When SrCaAuZn in Amm2, orthorhombic is calculated with r²SCAN, the DOS at EF with SOC is 0.60 per eV per atom.
When BaNiSn in P2₁/c, monoclinic is calculated with r²SCAN, the DOS at EF with SOC is 0.33 per eV per atom.
When Ni₁₂AlSb₃ in P4/mmm, tetragonal is calculated with r²SCAN, the DOS at EF with SOC is 0.54 per eV per atom.
When Ca₂GaSn in Amm2, orthorhombic is calculated with r²SCAN, the DOS at EF with SOC is 0.27 per eV per atom.